First-principles data

Calculations on MoGeO4 (space group P-421m) with r2SCAN meta-GGA yield a volumetric mass density of 6.181 g cm⁻³ and a mean nearest-neighbour (NN) spacing of 1.920 Å. With HSE06 hybrid DFT, we obtain for Mg2Cd2TeSe3 (space group Cm) a volumetric mass density of 4.529 g cm⁻³, a mean nearest-neighbour (NN) spacing of 2.628 Å, a unit-cell parameter a of 12.30 Å, a lattice parameter b of 8.732 Å, a unit cell dimension c of 8.713 Å and a conventional unit cell angle β of 90.01 degrees. With r2SCAN meta-GGA, we obtain for MgZn2Se3 (space group P-3m1) a volumetric mass density of 5.606 g cm⁻³, a mean nearest-neighbour (NN) spacing of 2.677 Å, a unit-cell parameter a of 3.797 Å, a unit cell dimension c of 18.60 Å and an average Se-site bond length (6 nearest neighbors) of 2.685 Å. Calculations on Zr2Si3C5 (space group I-4m2) with r2SCAN meta-GGA yield a volumetric mass density of 4.305 g cm⁻³, a mean nearest-neighbour (NN) spacing of 1.989 Å, a unit-cell parameter a of 3.249 Å, a unit cell dimension c of 23.88 Å and an average Zr-site bond length (4 nearest neighbors) of 2.155 Å. Calculations on Ag3BiO4 (space group Amm2) with DFT (PBEsol) yield a volumetric mass density of 8.323 g cm⁻³, a mean nearest-neighbour (NN) spacing of 2.158 Å, a unit-cell parameter a of 4.155 Å, a lattice parameter b of 7.141 Å and a unit cell dimension c of 8.023 Å. With r2SCAN+rVV10, we obtain for ZrMoS2Te2 (space group P-6m2) a volumetric mass density of 6.193 g cm⁻³, a mean nearest-neighbour (NN) spacing of 2.694 Å, a unit-cell parameter a of 3.331 Å, a unit cell dimension c of 14.13 Å and an average Zr-site bond length (6 nearest neighbors) of 2.945 Å. With DFT (PBEsol), we obtain for Au2HgSiSTe3 (space group Cm) a volumetric mass density of 7.826 g cm⁻³, a mean nearest-neighbour (NN) spacing of 2.451 Å, a unit-cell parameter a of 8.902 Å, a lattice parameter b of 8.642 Å, a unit cell dimension c of 7.177 Å and a conventional unit cell angle β of 127.1 degrees. Calculations on Ga2Al4As3N3 (space group P3m1) with r2SCAN meta-GGA yield a volumetric mass density of 4.424 g cm⁻³, a mean nearest-neighbour (NN) spacing of 2.094 Å, a unit-cell parameter a of 3.540 Å, a unit cell dimension c of 17.78 Å and an average N-site bond length (4 nearest neighbors) of 2.058 Å.